{"formula": "short-circuited MoN(0001)/HfO2(111)/MoN(0001) capacitor with a polar Pca2_1 film and N-terminated electrodes", "case": "6 cation planes thick, NiAs-type MoN strained to fit the film, abrupt single-domain model, polarization counted from cubic fluorite, at the interface that the polarization points toward", "xc": "r2SCAN+rVV10", "remark": "not checked against measurements; the electrode is strained by up to 5.9%; an electrode reconstructed", "interfacial Hf–Mo contact density (Hf in the film, Mo in the electrode) [per nm²]": 15.6, "shortest distance from a film hafnium atom to an electrode molybdenum atom [Å]": 3.39, "mean separation of film Hf and electrode Mo atoms in contact across the interface [Å]": 3.71}
{"formula": "polar Pca2_1 Hf0.5Zr0.5O2(001) slab between the (110) faces of two molybdenum electrodes shorted together", "case": "8 cation planes thick, ordered alloy, bcc Mo strained to fit the film, abrupt single-domain model, polarization counted from cubic fluorite, with Ta in place of all the outermost cations and 1/2 O added for each outermost cation at its top interface, polarized away from the top interface, at the interface that the polarization points toward", "xc": "r2SCAN+rVV10", "remark": "not checked against measurements; the film reconstructed here", "interfacial Hf–Mo contact density (Hf in the film, Mo in the electrode) [per nm²]": 13.9, "shortest distance from a film hafnium atom to an electrode molybdenum atom [Å]": 2.81, "mean separation of film Hf and electrode Mo atoms in contact across the interface [Å]": 3.27}